At the PBEsol on HSE06 geometries level, a W(Hf) center in o-HfO2 (space group Pca2_1) (charge 0, spin 1, about C1 symmetry, nucleus: W with 7 O at 2.04 to 2.25 Å, part of the defect and with the most spin) (remark: transition-metal guests' couplings missed their lab check; much of the isotropic part may be the PAW potential's error; the PAW potential made test molecules' isotropic parts too large; the electron may be partly the host's own; the orbital term is left out, and may be large; the isotropic part lacks core polarization) shows a tungsten-183 isotropic HFCC of -115 MHz.